{"formula": "the aqueous oxidation of the Cd-Te bond of Cd(OH)(H2O)2-TeH (a cluster model of CdTe) by H2O2", "case": "3 further explicit waters, etchant at 1 mol/L, multistep oxidation", "xc": "r2SCAN-D4/SMD//B3LYP-D4", "remark": "this method missed its lab check; the change with temperature is unreliable; B3LYP-D4 and ωB97M-V disagree, so the saddle may be misplaced; the metal has fewer neighbors than in many solids, so may react far more easily than its film; the metal may hold too few waters; ωB97M-V's barriers on metals are below measured ones", "per-bond log10 TST rate (rate in s⁻¹) for 1 M etchant at T = 80 °C": 5.7}
{"formula": "Si-Si oxidation in the SiH₂(SiH₃)-SiH₃ silicon cluster model by H₂O₂(aq)", "case": "6 more waters included explicitly, 1 mol dm⁻³ etchant, oxidation proceeds stepwise", "xc": "LC-ωPBE-D3(BJ)/SMD//B3LYP-D4", "remark": "this method missed its lab check; the change with temperature is unreliable", "per-bond log10 TST rate (rate in s⁻¹) for 1 M etchant at T = 80 °C": -10.0}
{"formula": "oxidation by aqueous H₂O₂ of the Si–H bond in SiGeSn modeled as a Si(SiH₃)(SnH₃)(OH)–H cluster", "case": "extra explicit H2O: 3, etchant: 1 mol/L, mechanism: one-step oxidation", "xc": "PBE0-D3(BJ)/SMD//B3LYP-D4", "remark": "this method missed its lab check; the change with temperature is unreliable; a lower path may exist", "per-bond log10 TST rate (rate in s⁻¹) for 1 M etchant at T = 80 °C": -7.1}
{"formula": "the aqueous oxidation of the Si-Si bond of SiF3-SiH2F (a cluster model of silicon) by HO2⁻", "case": "3 further explicit waters, etchant at 1 mol/L, multistep oxidation", "xc": "PBE0-D3(BJ)/SMD//B3LYP-D4", "remark": "this method missed its lab check; the change with temperature is unreliable", "per-bond log10 TST rate (rate in s⁻¹) for 1 M etchant at T = 80 °C": 6.2}
{"formula": "the aqueous oxidation of the Ge-Ge bond of GeH2(GeH3)-GeH3 (a cluster model of germanium) by H2O2", "case": "6 further explicit waters, etchant at 1 mol/L, one-step oxidation", "xc": "PBE0-D3(BJ)/SMD//B3LYP-D4", "remark": "this method missed its lab check; the change with temperature is unreliable; another saddle is lower in this method; ωB97M-V's barriers for Ge and SiGe are far above those from measured etch rates", "per-bond log10 TST rate (rate in s⁻¹) for 1 M etchant at T = 80 °C": -13.6}
{"formula": "Si–N bond-breaking reaction between H₂PO₄⁻ and a cluster mimicking silicon nitride (Si(NH₂)(OH)₂-NH₂) under aqueous conditions", "case": "3 extra explicit H2O, [etchant] = 1 M, associative pathway", "xc": "LC-ωPBE-D3(BJ)/SMD//B3LYP-D4", "remark": "this method missed its lab check; the change with temperature is unreliable; ωB97M-V's Si-N barriers are far below those from measured etch rates", "per-bond log10 TST rate (rate in s⁻¹) for 1 M etchant at T = 80 °C": 7.6, "per-bond log10 TST rate (rate in s⁻¹) for 1 M etchant at T = 160 °C": 6.8}
{"formula": "HO₂⁻ cleavage of the Si-O bond in Si(CH₃)₂(OH)-OSiH₃, a cluster model of low-k organosilicate glass, in aqueous solution with the O-O bond of HO₂⁻ retained", "case": "3 extra explicit H2O, [etchant] = 1 M, associative pathway", "xc": "ωB97M-V/C-PCM//B3LYP-D4", "remark": "this method missed its lab check; the change with temperature is unreliable", "per-bond log10 TST rate (rate in s⁻¹) for 1 M etchant at T = 80 °C": 3.9}
{"formula": "silicon nitride Si-N scission by OH⁻ with N(CH₃)₄⁺ (aqueous, cluster model Si(NH₂)(OH)₂-N(SiH₃)₂)", "case": "explicit solvation by 3 extra waters, 1 molar etchant in preassociated form, associative channel", "xc": "r2SCAN-D4/SMD//B3LYP-D4", "remark": "this method missed its lab check; the change with temperature is unreliable; ωB97M-V's Si-N barriers are far below those from measured etch rates", "log₁₀(k_TST/s⁻¹) per bond (80 °C, [preassociated etchant] = 1 M)": 3.6}
{"formula": "water-induced Si–O bond scission in aqueous SiF₃-OSi(OH)₃ (a molecular model of SiO₂)", "case": "1 M etchant, no further explicit water, associative path", "xc": "DLPNO-CCSD(T)/CBS//B3LYP-D4 plus ωB97M-V/SMD solvation", "remark": "this method missed its lab check; the change with temperature is unreliable", "log10 of the reaction rate per bond in 1/s from the Eyring equation for pure water at 80 °C": -7.0, "log10 of the reaction rate per bond in 1/s from the Eyring equation for pure water at 160 °C": -4.2}
{"formula": "the aqueous cleavage of the Si-Si bond of SiH(OH)2-SiH3 (a cluster model of silicon) by HF with H3O⁺", "case": "3 further explicit waters, etchant at 1 mol/L, its parts already together, associative path", "xc": "PBE0-D3(BJ)/SMD//B3LYP-D4", "remark": "this method missed its lab check; the change with temperature is unreliable", "log₁₀(k_TST/s⁻¹) per bond (80 °C, [preassociated etchant] = 1 M)": -3.8}
{"formula": "Cl₂ oxidation of the Si-Si bond in SiH₃-SiH₃, a cluster model of silicon, in water", "case": "extra explicit H2O: 3, etchant: 1 mol/L, mechanism: one-step oxidation", "xc": "PBE0-D3(BJ)/SMD//B3LYP-D4", "remark": "this method missed its lab check; the change with temperature is unreliable", "per-bond log10 TST rate (rate in s⁻¹) for 1 M etchant at T = 80 °C": -0.8}
{"formula": "Ge(OH)₂F-GeH₃ + H₂O₂ reaction in water (Ge–Ge bond oxidation, Ge cluster model)", "case": "3 more waters included explicitly, 1 mol dm⁻³ etchant, oxidation proceeds stepwise", "xc": "ωB97M-V/C-PCM//B3LYP-D4", "remark": "this method missed its lab check; the change with temperature is unreliable; ωB97M-V's barriers for Ge and SiGe are far above those from measured etch rates", "per-bond log10 TST rate (rate in s⁻¹) for 1 M etchant at T = 80 °C": -4.4}
{"formula": "cleavage of Hf–O in Hf(OH)₃–OAl(OH)₂(H₂O) by HF₂⁻ (aq.), doped or mixed HfO₂ cluster model", "case": "extra explicit waters: 3, etchant: 1 M, path: new group binds to the metal first", "xc": "ωB97M-V/C-PCM//B3LYP-D4", "remark": "this method missed its lab check; the change with temperature is unreliable; the metal has fewer neighbors than in many solids, so may react far more easily than its film; the metal may hold too few waters; ωB97M-V's barriers on metals are below measured ones; forms with a further bridge, which can be much lower, were left out", "per-bond log10 TST rate (rate in s⁻¹) for 1 M etchant at T = 80 °C": 6.8}
{"formula": "water-induced Si–O bond scission in aqueous Si(OH)₂F-OSiH₃ (a molecular model of SiO₂)", "case": "1 additional explicit water molecule(s), neat water, associative pathway", "xc": "DLPNO-CCSD(T)/CBS//B3LYP-D4 plus ωB97M-V/SMD solvation", "remark": "this method missed its lab check; the change with temperature is unreliable", "log10 of the reaction rate per bond in 1/s from the Eyring equation for pure water at 80 °C": -2.1, "log10 of the reaction rate per bond in 1/s from the Eyring equation for pure water at 160 °C": -0.9}
{"formula": "Si-Si oxidation in the SiH(SiH₃)(OH)-SiH₃ silicon cluster model by H₂SO₅(aq)", "case": "extra explicit H2O: 3, etchant: 1 M and preassociated, oxidation: multistep", "xc": "PBE0-D3(BJ)/SMD//B3LYP-D4", "remark": "this method missed its lab check; the change with temperature is unreliable", "log₁₀(k_TST/s⁻¹) per bond (80 °C, [preassociated etchant] = 1 M)": 0.0, "log₁₀(k_TST/s⁻¹) per bond (130 °C, [preassociated etchant] = 1 M)": 0.6}
{"formula": "wet-etch step in which aqueous HF₂⁻ breaks the Ge-O bond of the SiGe oxide model Ge(OH)₃-OSiH₃", "case": "1 M etchant, no further explicit water, associative path", "xc": "PBE0-D3(BJ)/SMD//B3LYP-D4", "remark": "this method missed its lab check; the change with temperature is unreliable; with so few waters the barrier may be far off", "per-bond log10 TST rate (rate in s⁻¹) for 1 M etchant at T = 80 °C": 7.8}